Calculated properties

r²SCAN gives AgBiCuF$_{6}$ (space group No. 15) a hole effective mass along the b axis of 4.2 m_0, a hole effective mass at 12° from [10−1] of 6.7 m_0 and a hole effective mass at 13° from [101] of 17 m_0.

r²SCAN gives Ca$_{2}$CuRh$_{3}$O$_{8}$ (space group No. 8) a m$_{h}$ at 8° to [100] of 2.5 m_0, a hole effective mass along the b axis of 5.2 m_0 and a hole eff. mass (8° from ab-plane normal) of 11 m_0.

r2SCAN+rVV10 gives C10H12Cl4MnN2 (space group P-1) a hole effective mass at 17° from [1−1−1] of 22 m_0.

r²SCAN predicts that RbGaH$_{2}$ (space group No. 62) has a hole effective mass along the b axis of 0.098 m_0, a hole effective mass along c of 4.8 m_0 and an effective mass of holes in the a direction of 6.1 m_0.